First-principles data

DFT-r2SCAN gives the Σ65 (11 3 0)[001] symmetric tilt grain boundary in bcc Mo a distance from the centre of the largest interstitial void to the nearest atomic nucleus of 2.25 Å. DFT-r2SCAN predicts that an extra Ru atom in hydrogenated amorphous silicon carbonitride (SiCN:H) with 39% H (charge 0, mean over cells' lowest sites) (remark: not checked against measurements; the glass is a bond-switching model; the glass settled further in some cells) has a solution energy with bulk ruthenium as the reference state of 2.16 eV and a dissolution energy with respect to a free Ru atom of -4.12 eV. DFT-r2SCAN gives substitutional Zr on the Ni site at the Σ3 (112)[1-10] symmetric tilt grain boundary of CsCl-type NiAl (substituting for Ni 2.4 Å from the boundary plane, one solute atom per 0.80 nm²) (remark: not checked against measurements) a solute segregation energy, referenced to a substitutional site in bulk NiAl (negative values favour segregation) of -0.15 eV. r2SCAN+rVV10 gives Pca21-phase ZrO2 with yttrium on 6.25% of its cation sites, 1.56% of its O sites vacant to compensate and a further 3.12% vacant without compensation (stress-free, one quasi-random Zr30Y2O61 cell) a volume/cation of 34.06 Å3 and an average anion off-centring along the polar direction, relative to the fluorite sites of 0.267 Å. ωB97M-V/SMD//B3LYP-D4 gives the first transition state in the aqueous cleavage of the Si-Cl bond of Si(OSiH3)3-Cl (a cluster model of SiO2 with leftover Cl) by HF2⁻ (3 further explicit waters, etchant at 1 mol/L, associative path; at this point: Si-F forms) a bond order (Wiberg) of the Si–Cl linkage to the departing fragment of 0.74, an IAO-derived charge of the silicon center of 1.77 e, an IAO-derived partial atomic charge on the Cl being displaced of -0.43 e and a Wiberg bond order of the Si–F bond being formed of 0.14. RPBE//r2SCAN+rVV10 predicts that initially clean RuAl(110) after adsorption of 12.0 O atoms per nm² (1.00 nm² cell) (remark: a rebuilt layer, which a real surface needn't reach; r2SCAN+rVV10 missed its lab check on level shifts; r2SCAN+rVV10's magnetism here may be an artefact; this coverage is unstable against its neighbours, or a lower structure was missed) has a Φ of 4.62 eV and a Φ(modified) − Φ(unmodified) of 0.04 eV. optB88-vdW//r2SCAN+rVV10 gives H2 adsorbed on hydroxylated monoclinic ZrO2(-111), with 4.5 bridging OH per nm², carrying the product of O-H* + MoO2Cl2 → O-MoO2Cl* + HCl (1.33 nm² cell) (remark: not checked against measurements; the precursor's own reaction is doubtful) an energy of molecular adsorption, with negative values meaning bound of -0.18 eV. PBEsol + Boltzmann transport with a constant mean free path gives YAgSi in P-62m (r2SCAN structure) (remark: not checked against measurements) an orbital MR (B ⊥ I, Bλ = 100 T nm, three-axis average) of 2.4 %, an orbital MR (B ⊥ I, Bλ = 1000 T nm, three-axis average) of 89 %, a three-axis-averaged longitudinal orbital magnetoresistance at Bλ = 100 T·nm of 0.62 % and a three-axis-averaged longitudinal orbital magnetoresistance at Bλ = 1000 T·nm of 14 %.